Computed values

amorphous mixed oxide of indium, gallium and zinc in the atomic proportions 1:3:2, In atom (neighbours O at 2.07, 2.07, 2.16, 2.18 and 2.26 Å; nearest metal Ga at 2.89 Å; 5.34 Å from the defect) at an O vacancy holding one H (charge 0; as H on metal; the missing O was bonded to 2 Ga and 1 Zn; nearest metals Ga at 2.0 Å, Zn at 2.0 Å, Ga at 2.1 Å, Ga at 3.4 Å and Zn at 3.9 Å); HSE06 on r2SCAN geometries (remark: a learned potential made the glass; this form is never the stable one in HSE06); s-orbital spin population in the atom's PAW sphere: 0.002 electrons; p component of the local spin magnetization in the PAW sphere: 0.000 electrons; d-projected spin population within the atomic PAW sphere: 0.000 electrons
amorphous In-Ga-Zn oxide (In:Ga:Zn = 1:2:1), Ga atom (neighbours O at 1.88, 1.95, 1.99, 2.01 and 2.04 Å; nearest metal Ga at 2.96 Å; 1.82 Å from the defect) at an O vacancy (charge +1; the missing O was bonded to 3 Ga; nearest metals Ga at 1.8 Å, Ga at 1.9 Å, Ga at 2.2 Å, Zn at 2.8 Å and Ga at 3.5 Å); LAK on r2SCAN geometries (remark: a learned potential made the glass; this form is never the stable one in HSE06); s-orbital spin population in the atom's PAW sphere: 0.003 electrons; p component of the local spin magnetization in the PAW sphere: 0.010 electrons; d-projected spin population within the atomic PAW sphere: 0.011 electrons
a-GaZnO (Ga:Zn = 1:5), O atom (neighbours Ga at 1.86 Å (which has 4 O), Zn at 1.99 Å (4 O), Zn at 1.99 Å (2 O), Zn at 2.14 Å (5 O); 3.02 Å from the defect) at an O vacancy holding one H (charge 0; as H on metal; the missing O was bonded to 2 Ga and 1 Zn; nearest metals Ga at 1.7 Å, Zn at 2.0 Å, Ga at 2.9 Å, Zn at 3.0 Å and Zn at 3.3 Å); r²SCAN (remark: a learned potential made the glass; it may ionize in a larger cell; this form is never the stable one in HSE06); s-orbital spin population in the atom's PAW sphere: 0.007 electrons; p component of the local spin magnetization in the PAW sphere: 0.030 electrons
amorphous mixed oxide of indium, gallium and zinc in the atomic proportions 1:3:6, O atom (neighbours Ga at 1.84 Å (which has 3 O), Zn at 1.94 Å (4 O), In at 2.08 Å (5 O); 2.92 Å from the defect) at an O vacancy holding one H (charge 0; as H on metal; the missing O was bonded to 2 Ga and 1 Zn; nearest metals Ga at 1.7 Å, Zn at 2.0 Å, Ga at 2.3 Å, Zn at 3.2 Å and Ga at 3.3 Å); LAK on r2SCAN geometries (remark: a learned potential made the glass; this form is never the stable one in HSE06); s-orbital spin population in the atom's PAW sphere: 0.004 electrons; p component of the local spin magnetization in the PAW sphere: 0.088 electrons
a-InGaO (In:Ga = 1:2), O atom (neighbours Ga at 1.91 Å (which has 4 O), Ga at 1.92 Å (3 O), In at 2.24 Å (6 O); H at 2.28 Å; 1.93 Å from the defect) at an O vacancy with one H 3.7 Å away (charge 0; as H on metal; the missing O was bonded to 3 Ga; the metals nearest to the vacant site are Ga at 1.7 Å, In at 2.2 Å, In at 2.3 Å, In at 3.0 Å and Ga at 3.4 Å); r²SCAN (remark: a learned potential made the glass; this form is never the stable one in HSE06); s-orbital spin population in the atom's PAW sphere: 0.008 electrons; p component of the local spin magnetization in the PAW sphere: 0.060 electrons
amorphous mixed oxide of indium, gallium and zinc in the atomic proportions 1:4:1, O atom (neighbours Ga at 1.86 Å (which has 4 O), Ga at 1.89 Å (3 O), Zn at 1.98 Å (4 O); 3.09 Å from the defect) at an O vacancy holding one H (charge 0; as H on metal; the missing O was bonded to 3 Ga; nearest metals Ga at 1.8 Å, Ga at 2.1 Å, Ga at 2.3 Å, Zn at 2.8 Å and Ga at 3.1 Å); HSE06 on r2SCAN geometries (remark: a learned potential made the glass; this form is never the stable one in HSE06); s-orbital spin population in the atom's PAW sphere: 0.011 electrons; p component of the local spin magnetization in the PAW sphere: 0.043 electrons
amorphous In-Ga-Zn oxide (In:Ga:Zn = 3:1:1), In atom (neighbours O at 2.06, 2.09, 2.10, 2.12 and 2.18 Å; nearest metal In at 3.19 Å; 2.17 Å from the defect) at an O vacancy with one H 2.9 Å away (charge 0; as H on metal; the missing O was bonded to 2 In, 1 Ga and 1 Zn; the metals nearest to the vacant site are Ga at 1.6 Å, In at 2.2 Å, In at 2.3 Å, Zn at 2.4 Å and Ga at 3.2 Å); LAK on r2SCAN geometries (remark: a learned potential made the glass; the structure isn't a minimum in HSE06; it may ionize in a larger cell; this form is never the stable one in HSE06); s-orbital spin population in the atom's PAW sphere: 0.001 electrons; p component of the local spin magnetization in the PAW sphere: 0.000 electrons; d-projected spin population within the atomic PAW sphere: 0.004 electrons
amorphous mixed oxide of indium, gallium and zinc in the atomic proportions 2:3:1, In atom (neighbours O at 2.09, 2.11, 2.16, 2.16 and 2.44 Å; nearest metal Ga at 3.24 Å; 2.3 Å from the defect) at an O vacancy with one H 3.4 Å away (charge 0; as H on metal; the missing O was bonded to 2 In and 2 Ga; the metals nearest to the vacant site are In at 2.2 Å, In at 2.3 Å, Zn at 2.4 Å, In at 2.7 Å and Ga at 3.2 Å); LAK on r2SCAN geometries (remark: a learned potential made the glass; this form is never the stable one in HSE06); s-orbital spin population in the atom's PAW sphere: 0.047 electrons; p component of the local spin magnetization in the PAW sphere: 0.019 electrons; d-projected spin population within the atomic PAW sphere: 0.005 electrons